Relaxed structures from a DFT study of Si on Ga's site next to Zn on Ga's site in Ga2O3 (C2/m); at a 4-fold site of Ga

They can include metastable forms, forms that only their symmetry keeps from distorting, and reference structures, such as a clean host or a free molecule. Many lattices were held, and may come from another functional. Learned potentials proposed many of the starting structures, and made any amorphous part.

A supercell with the defect (30 Ga, 48 O, 1 Si and 1 Zn atoms), relaxed in r2SCAN:
80
Lattice="-7.5171 -1.5199 5.6388 -6.1283 7.5996 -0.0022 -4.7395 -7.5996 -5.6432" pbc="T T T"
O -8.83 -3.024 -5.288
Ga -6.957 -6.059 -4.589
Ga -6.946 -3.031 -4.577
O -5.041 -6.081 -4.267
O -11.148 -1.511 -4.303
Ga -4.043 -4.562 -3.981
Ga -10.171 -3.042 -3.975
Ga -10.151 0.01 -3.982
O -7.311 -7.593 -3.445
O -7.318 -4.553 -3.411
O -7.316 -1.509 -3.44
O -9.7 -6.079 -2.209
O -9.695 -3.051 -2.2
O -3.547 -1.508 -2.226
O -9.693 -0.004 -2.209
O -9.701 3.038 -2.214
Ga -12.963 -3.049 -1.696
Ga -6.815 -1.477 -1.664
Ga -12.939 0.004 -1.676
Zn -6.848 1.562 -1.671
Ga -6.827 -4.55 -1.636
O -11.97 -4.569 -1.386
O -5.837 -3.026 -1.375
O -11.956 -1.532 -1.41
O -11.95 1.527 -1.367
O -5.866 3.268 -1.401
O -5.797 -0.012 -1.343
Ga -10.043 -7.612 -1.071
Ga -3.914 -3.031 -1.086
Ga -3.943 0.012 -1.067
Ga -10.063 -4.567 -1.038
Ga -10.049 -1.52 -1.047
Ga -10.025 1.52 -1.047
O -8.033 4.582 -0.559
O -14.281 -3.035 -0.369
O -8.168 -1.525 -0.357
O -14.297 -0.003 -0.404
O -2.043 0.006 -0.36
O -8.161 -4.565 -0.296
O -8.209 1.522 -0.28
O -4.042 -1.56 0.345
O -16.374 -1.547 0.306
O -4.101 1.549 0.346
O -10.195 3.099 0.345
O -10.223 -6.055 0.353
O -10.21 -3.063 0.371
O -10.243 -0.02 0.354
Ga -8.33 -3.029 1.047
Ga -14.469 -1.504 1.045
Ga -8.337 0.007 1.032
Ga -8.31 6.106 1.031
Ga -14.461 1.498 1.051
Ga -8.327 2.976 1.056
O -12.558 -4.56 1.373
O -6.43 -3.044 1.379
O -12.555 -1.513 1.353
O -6.421 -0.013 1.394
O -12.548 1.542 1.375
O -6.42 3.036 1.359
Ga -5.411 -1.529 1.627
Ga -11.572 -3.032 1.653
Ga -11.571 0.008 1.665
Ga -5.431 1.513 1.654
Ga -11.532 3.051 1.653
O -14.859 0.007 2.128
O -8.634 4.553 2.14
O -8.698 -1.524 2.2
O -8.718 1.496 2.245
O -8.639 -4.551 2.373
O -11.108 0.039 3.441
O -11.035 3.059 3.425
O -11.111 6.047 3.414
Ga -8.239 -1.545 3.968
Ga -8.221 1.496 4.005
Si -14.316 3.046 3.961
O -13.44 4.434 4.21
O -7.224 -0.037 4.277
Ga -11.456 1.551 4.592
Ga -11.421 4.548 4.594
O -9.558 1.524 5.307

A supercell with the defect (30 Ga, 48 O, 1 Si and 1 Zn atoms), relaxed in HSE06:
80
Lattice="-7.5171 -1.5199 5.6388 -6.1283 7.5996 -0.0022 -4.7395 -7.5996 -5.6432" pbc="T T T"
O -8.826 -3.023 -5.279
Ga -6.953 -6.058 -4.588
Ga -6.941 -3.032 -4.573
O -5.033 -6.079 -4.271
O -11.145 -1.511 -4.308
Ga -4.045 -4.562 -3.982
Ga -10.18 -3.043 -3.983
Ga -10.157 0.009 -3.987
O -7.286 -7.59 -3.444
O -7.294 -4.553 -3.409
O -7.289 -1.51 -3.438
O -9.724 -6.081 -2.211
O -9.72 -3.051 -2.206
O -3.571 -1.51 -2.226
O -9.714 -0.002 -2.213
O -9.724 3.038 -2.214
Ga -12.953 -3.049 -1.693
Ga -6.807 -1.481 -1.661
Ga -12.934 0.004 -1.674
Zn -6.845 1.564 -1.668
Ga -6.82 -4.552 -1.634
O -11.974 -4.57 -1.38
O -5.841 -3.029 -1.37
O -11.96 -1.531 -1.405
O -11.955 1.526 -1.363
O -5.869 3.275 -1.397
O -5.8 -0.02 -1.335
Ga -10.047 -7.614 -1.075
Ga -3.917 -3.031 -1.085
Ga -10.051 -1.519 -1.051
Ga -3.948 0.012 -1.07
Ga -10.065 -4.568 -1.041
Ga -10.029 1.519 -1.048
O -8.036 4.585 -0.57
O -14.279 -3.035 -0.378
O -8.17 -1.524 -0.368
O -14.3 -0.004 -0.419
O -2.049 0.006 -0.37
O -8.161 -4.565 -0.305
O -8.22 1.523 -0.279
O -16.37 -1.55 0.315
O -10.22 -6.054 0.362
O -10.207 -3.064 0.378
O -4.041 -1.561 0.359
O -10.243 -0.023 0.362
O -4.099 1.55 0.357
O -10.194 3.102 0.359
Ga -8.327 -3.026 1.043
Ga -14.462 -1.505 1.046
Ga -8.336 0.008 1.034
Ga -14.457 1.496 1.047
Ga -8.31 6.109 1.036
Ga -8.329 2.971 1.066
O -12.547 -1.515 1.35
O -12.55 -4.559 1.371
O -6.427 -3.043 1.373
O -6.416 -0.013 1.391
O -12.543 1.543 1.368
O -6.418 3.033 1.356
Ga -5.419 -1.529 1.626
Ga -11.572 -3.033 1.651
Ga -11.577 0.009 1.662
Ga -5.436 1.512 1.652
Ga -11.54 3.053 1.652
O -14.832 0.007 2.119
O -8.61 4.553 2.144
O -8.678 -1.524 2.2
O -8.697 1.494 2.253
O -8.624 -4.55 2.372
O -11.133 0.041 3.439
O -11.057 3.061 3.424
O -11.133 6.046 3.413
Ga -8.239 -1.544 3.968
Ga -8.214 1.496 4.011
Si -14.316 3.052 3.96
O -13.446 4.439 4.212
O -7.231 -0.04 4.282
Ga -11.456 1.553 4.592
Ga -11.417 4.549 4.594
O -9.558 1.524 5.301

A supercell with the defect (30 Ga, 48 O, 1 Si and 1 Zn atoms), relaxed in PBEsol:
80
Lattice="-7.5171 -1.5199 5.6388 -6.1283 7.5996 -0.0022 -4.7395 -7.5996 -5.6432" pbc="T T T"
O -8.829 -3.024 -5.287
Ga -6.955 -6.06 -4.586
Ga -6.943 -3.03 -4.573
O -5.038 -6.08 -4.266
O -11.147 -1.511 -4.303
Ga -4.042 -4.562 -3.981
Ga -10.173 -3.041 -3.976
Ga -10.152 0.01 -3.981
O -7.317 -7.593 -3.444
O -7.322 -4.553 -3.412
O -7.32 -1.508 -3.44
O -9.694 -6.08 -2.21
O -9.69 -3.05 -2.201
O -3.54 -1.51 -2.224
O -9.688 -0.003 -2.209
O -9.696 3.039 -2.214
Ga -12.961 -3.049 -1.696
Ga -6.813 -1.476 -1.665
Ga -12.938 0.004 -1.677
Zn -6.85 1.562 -1.673
Ga -6.826 -4.551 -1.638
O -11.972 -4.57 -1.387
O -5.84 -3.026 -1.376
O -11.958 -1.532 -1.41
O -11.952 1.527 -1.368
O -5.865 3.258 -1.399
O -5.8 -0.01 -1.344
Ga -10.046 -7.612 -1.074
Ga -3.919 -3.032 -1.087
Ga -3.946 0.011 -1.069
Ga -10.064 -4.567 -1.043
Ga -10.05 -1.52 -1.049
Ga -10.026 1.52 -1.049
O -8.039 4.579 -0.548
O -14.279 -3.034 -0.367
O -8.166 -1.523 -0.358
O -14.296 -0.003 -0.404
O -2.044 0.005 -0.358
O -8.16 -4.565 -0.297
O -8.207 1.524 -0.281
O -4.045 -1.559 0.346
O -16.374 -1.547 0.307
O -4.1 1.548 0.346
O -10.198 3.098 0.345
O -10.224 -6.056 0.35
O -10.21 -3.063 0.369
O -10.243 -0.02 0.353
Ga -8.328 -3.028 1.045
Ga -14.466 -1.503 1.048
Ga -8.336 0.008 1.034
Ga -14.459 1.495 1.05
Ga -8.311 6.106 1.036
Ga -8.327 2.978 1.059
O -12.553 -4.559 1.374
O -6.428 -3.043 1.379
O -12.551 -1.513 1.355
O -6.419 -0.012 1.395
O -12.546 1.542 1.376
O -6.419 3.036 1.361
Ga -5.414 -1.529 1.629
Ga -11.569 -3.032 1.655
Ga -11.57 0.008 1.667
Ga -5.431 1.514 1.654
Ga -11.534 3.051 1.655
O -14.865 0.008 2.128
O -8.641 4.554 2.142
O -8.704 -1.524 2.198
O -8.725 1.497 2.245
O -8.645 -4.553 2.364
O -11.097 0.037 3.441
O -11.03 3.059 3.426
O -11.105 6.048 3.415
Ga -8.243 -1.544 3.965
Ga -8.221 1.496 4.003
Si -14.319 3.044 3.96
O -13.44 4.44 4.21
O -7.228 -0.038 4.276
Ga -11.453 1.549 4.591
Ga -11.42 4.549 4.592
O -9.556 1.524 5.309

A supercell with the defect (30 Ga, 48 O, 1 Si and 1 Zn atoms), relaxed in RPBE:
80
Lattice="-7.5171 -1.5199 5.6388 -6.1283 7.5996 -0.0022 -4.7395 -7.5996 -5.6432" pbc="T T T"
O -8.838 -3.024 -5.299
Ga -6.966 -6.061 -4.577
Ga -6.954 -3.03 -4.566
O -5.047 -6.083 -4.253
O -11.152 -1.511 -4.289
Ga -4.039 -4.565 -3.98
Ga -10.163 -3.04 -3.97
Ga -10.142 0.01 -3.977
O -7.368 -7.595 -3.438
O -7.372 -4.553 -3.405
O -7.373 -1.508 -3.433
O -9.644 -6.078 -2.217
O -9.639 -3.05 -2.205
O -3.492 -1.51 -2.233
O -9.64 -0.005 -2.213
O -9.648 3.039 -2.223
Ga -12.972 -3.049 -1.699
Ga -6.822 -1.474 -1.668
Ga -12.942 0.003 -1.68
Zn -6.851 1.565 -1.68
Ga -6.836 -4.551 -1.639
O -11.965 -4.569 -1.401
O -5.836 -3.026 -1.389
O -11.95 -1.534 -1.423
O -5.792 -0.011 -1.359
O -11.945 1.528 -1.382
O -5.858 3.264 -1.413
Ga -10.034 -7.61 -1.083
Ga -10.055 -4.567 -1.05
Ga -3.911 -3.032 -1.1
Ga -10.042 -1.521 -1.053
Ga -3.936 0.009 -1.076
Ga -10.016 1.521 -1.056
O -8.022 4.576 -0.534
O -14.271 -3.034 -0.353
O -14.285 -0.003 -0.39
O -8.152 -4.566 -0.282
O -8.156 -1.524 -0.343
O -2.033 0.007 -0.346
O -8.195 1.523 -0.274
O -10.235 -6.056 0.338
O -4.052 -1.559 0.33
O -16.387 -1.548 0.29
O -10.254 -0.019 0.34
O -4.112 1.548 0.332
O -10.208 3.096 0.33
O -10.22 -3.063 0.362
Ga -8.344 0.009 1.041
Ga -8.316 6.105 1.041
Ga -8.337 -3.029 1.058
Ga -14.479 -1.503 1.053
Ga -14.471 1.494 1.062
Ga -8.334 2.984 1.059
O -12.564 -4.559 1.389
O -6.433 -3.042 1.395
O -12.563 -1.512 1.368
O -6.426 -0.012 1.409
O -12.554 1.539 1.389
O -6.425 3.039 1.374
Ga -5.404 -1.527 1.629
Ga -11.569 -3.031 1.658
Ga -11.563 0.007 1.669
Ga -5.426 1.515 1.657
Ga -11.528 3.049 1.656
O -14.927 0.006 2.132
O -8.689 4.555 2.146
O -8.752 -1.522 2.206
O -8.772 1.501 2.248
O -8.679 -4.553 2.381
O -11.051 0.035 3.434
O -10.982 3.058 3.419
O -11.053 6.048 3.407
Ga -8.246 -1.543 3.965
Ga -8.227 1.497 3.998
Si -14.32 3.044 3.963
O -13.434 4.435 4.201
O -7.219 -0.037 4.262
Ga -11.444 1.548 4.583
Ga -11.416 4.548 4.582
O -9.546 1.524 5.32
